Simulation summary

With r2SCAN+rVV10, we obtain for a gain peak (mostly the Si-H stretch of SiH3 bonded to Si) in the infrared difference spectrum (after less before, reacting groups only, field normal to the surface, 20 cm-1 line width) of the step Si2H6(g) → Si2H5* + H* (at the two atoms of one dimer (bare Si and bare C)) on bare Si(001)-2×1 (2.4 nm² surface cell) (remark: the product may have lower forms) a ν̃_harm of 2077 1/cm.

With PBEsol, we obtain for the band of the antisymmetric C-H stretch of CH3 bonded to C (2 modes per cell) at the reacting site after the step O-H* + Si(nPr)(OMe)3 → O-Si(nPr)(OMe)2* + MeOH on SiO2 (amorphous, surface OH: 4.1 nm⁻²) (1.5 nm² surface cell) (remark: such values missed their lab check in r2SCAN+rVV10; one small patch, and a learned potential made the glass; the product may have lower forms) an intensity-weighted mean harmonic frequency of 3024 1/cm.